Calculated properties

elementary step CH₃CH(CH₂)CH₃* + * → CH₃C(CH₂)CH₃* + H* on Ni₂Al₃(10-11) with Al termination by harmonic transition-state theory on rev-vdW-DF2 (remark: this method missed its lab check on barriers; the barrier may be too low, as DFT didn't follow the whole path) → log10 kf(200 °C) in s⁻¹ 4.6, log10 kf(300 °C) in s⁻¹ 6.1, log10 kf(400 °C) in s⁻¹ 7.2, log10 of the reverse rate constant in s⁻¹ at 300 °C, per site at unit coverages 4.0
reaction Ir(Me-amd)(CO)2* → Ir(CO)2* + Me-amd* on Ir(111) precovered with 5.0 C2H5 per nm², 1.61 nm² cell, Me-amd: N,N'-dimethylacetamidinate by harmonic transition-state theory on rev-vdW-DF2 (remark: this method missed its lab check on clean surfaces' barriers; the barrier may be far too high, as the path may not begin at the reactant's lowest pose; the saddle has no imaginary mode on a rigid slab; the saddle is mainly another motion than the bond's breaking; may be too fast, as any rise to the separated fragments isn't counted) → log10 kf(200 °C) in s⁻¹ -3.9, log10 kf(300 °C) in s⁻¹ -1.2, log10 kf(400 °C) in s⁻¹ 0.6, log₁₀ of the reaction probability per gas-surface collision at 300 °C, without blocking by the layer -11.7
CH₂CHCH₂* dissociation to CH₂CCH₂* + H* on the (111) face of Si-terminated NiSi₂ carrying 5.2 CH₃ per nm², A = 1.15 nm² by harmonic transition-state theory on optB88-vdW//rev-vdW-DF2 (remark: the same calculation in rev-vdW-DF2 missed its lab check on clean surfaces' barriers) → log10 kf(200 °C) in s⁻¹ -2.2, log10 kf(300 °C) in s⁻¹ 0.3, log10 kf(400 °C) in s⁻¹ 2.0, log10 of the reverse rate constant in s⁻¹ at 300 °C, per site at unit coverages 4.0
Cl loss from TaCl₅* to give TaCl₄* and Cl* on the Si-terminated (10-12) facet of TaSi₂ already carrying 13.8 H adatoms per nm², A = 1.53 nm² by harmonic transition-state theory on RPBE//rev-vdW-DF2 (remark: the surface itself rearranges; may be too fast, as any rise to the separated fragments isn't counted; the reactant is unbound in this method, so this means little) → log10 kf(200 °C) in s⁻¹ -0.1, log10 kf(300 °C) in s⁻¹ 2.0, log10 kf(400 °C) in s⁻¹ 3.5